GW (G0W0@r2SCAN) gives NaAlH4 (sodium alanate) in Cmcm, no. 63 a computed band gap of 4.93 eV.
PBEsol gives KCuS in Pnma, no. 62 a density of 2.60 g/cm³.
r²SCAN predicts that CoZn in P4/mmm, no. 123 has a volume of 12.1 Å³ per atom.
r2SCAN+rVV10 predicts that Ta2S in P4/nmm, no. 129 has a net moment of 0.00 μB per atom.
PBE predicts that TbCoSi2 in Cmcm, no. 63 has a shear modulus of 82.6 GPa and a Young's modulus of 203 GPa.
r²SCAN predicts that LaOsRh2Si2 in Cmmm, no. 65 has a density of 9.82 g/cm³, an energy above competing phases of 90 meV/atom, a cohesive energy of 6.25 eV/atom and a states at Fermi level of 0.35 per eV per atom.
PBE predicts that HfVCoAl in F-43m, no. 216 has a volume of 15.1 Å³ per atom.
r2SCAN+rVV10 gives Cs4MnSe4 in Ama2, no. 40 a net moment of 0.00 μB per atom.